Computed values

r2SCAN meta-GGA gives a neutral Ga vacancy (site 5 of 5) in SrAg3Ga9 (P-1) (26-atom cell, from the pure elements) an E_f of 0.10 eV.
DFT (PBEsol) gives Pd substituting for Au (site 4 of 4) in Ca3Au8Si3 (P-1) (1 in 16) a substitution energy E_sub of -0.69 eV.
HSE06 hybrid DFT predicts that HfSn2GeO8(100) surface (Cmmm, no. 65) (film thickness 9.9 Å) has a theoretical band gap of 2.75 eV.
HSEsol+SOC predicts that a thin (10-11)-oriented layer of ZrGe2O6 (approximately 12 Å thick, indexed in the unit cell of the ordered structure) has a VBM depth below vacuum of 8.32 eV.